Computed values

r²SCAN+rVV10 predicts that Ba6PSe4 (Cmcm) has a nearest neighbours (Ba–Se) of 3.24 Å and a nearest neighbours (Ba–P) of 3.28 Å.
r2SCAN gives Sr2RhZrO6 (Fm-3m) a calculated band gap of 0.0 eV.